Calculated properties

PBEsol+SOC run on trigonal Ce2O2S (P-3m1), (11-20)-oriented surface, 3.9 Å thick film finished: E_vac − EF = 2.2 eV
MS-PBEl run on cubic MgPtAgGa (F-43m), (110)-oriented surface, 8.9 Å thick film finished: E_vac − EF = 4.4 eV
r²SCAN run on tetragonal TiTa2NbC4 (I-4m2), (100)-oriented surface, 4.4 Å thick film finished: E_vac − EF = 3.3 eV
HSE run on tetragonal Sc4Zr (I4/m), (110)-oriented surface, 15.2 Å thick film finished: E_vac − EF = 3.0 eV
optPBE-vdW run on PtPd4Cu4 (I4/mmm), (110) surface, 11.4 Å film finished: E_vac − EF = 5.2 eV
AM05 run on cubic VCrFe2 (F-43m), (110)-oriented surface, 8.0 Å thick film (remark: doubtful) finished: E_vac − EF = 4.6 eV
vdW-DF-cx run on rhombohedral La2SbSe (R-3m), (11-20)-oriented surface, 11.1 Å thick film finished: E_vac − EF = 2.8 eV
rev-vdW-DF2 run on Sc4Co2Au, (0001) film, about 14 Å thick (on the ordered crystal's own axes) finished: E_vac − EF = 2.8 eV
HSE12s run on orthorhombic Ir3Co (Imm2), (100)-oriented surface, 4.0 Å thick film (remark: doubtful) finished: E_vac − EF = 4.5 eV
HSE run on beta-Po, (10-10)-oriented surface, 12.4 Å thick film (remark: doubtful) finished: E_vac − EF = 4.3 eV
r²SCAN run on monoclinic BaCuSn (C2/m), (110)-oriented surface, 16.6 Å thick film finished: E_vac − EF = 2.6 eV
r²SCAN run on orthorhombic Ir2RhAl8 (Immm), (001)-oriented surface, 5.7 Å thick film finished: E_vac − EF = 4.7 eV